| Compound | System | Functional | Remark | Result |
|---|---|---|---|---|
| missing O atom near the interface of a HfO₂ film on GaN(0001) | interface 2 between GaN (N face, (0001̄)) and amorphous HfO₂, 3.5 Å into the HfO₂, 4 Hf nearest neighbours | HSE06 | one site in one model; one charge is only metastable; this method missed its lab check | +1/0 CTL relative to the GaN VBM 3.30 eV; trap level (+1/0) below EC of GaN -0.09 eV; thermodynamic transition level ε(+1/0) relative to the valence band maximum of amorphous HfO₂ 4.16 eV; energy from the +1/0 transition level up to the amorphous HfO₂ CBM 1.40 eV |
| V_Al near the interface of coherently strained Al₀.₂₅Ga₀.₇₅N on GaN(0001) | in Al₀.₂₅Ga₀.₇₅N, 4.2 Å from interface 1 (GaN (0001), Ga face, against Al₀.₂₅Ga₀.₇₅N), 4 N first neighbours | TASK | one site in one model; the defect moves or rebonds away from this site; the same calculation in HSE06 missed its lab check | +3/+2 CTL relative to the GaN VBM 0.64 eV |
| F on N's site near the interface of Si3N4 on the polar faces of GaN | 6.1 Å into the GaN from interface 1, the Ga face, (0001), of GaN against Si3N4 | r2SCAN | one site in one model; a metastable level in HSE06; the same calculation in HSE06 missed its lab check | +2/+1 CTL relative to the GaN VBM 2.28 eV; +1/0 CTL relative to the GaN VBM 1.76 eV |
| gallium on the silicon site near the interface of SiO₂ on polar-face GaN | SiO₂/GaN interface #2 (N-polar, (0001̄)), 2.0 Å on the amorphous SiO₂ side, bonded to 1N+3O | r2SCAN | one site in one model; the same calculation in HSE06 missed its lab check | 0/-1 CTL relative to the GaN VBM 0.62 eV |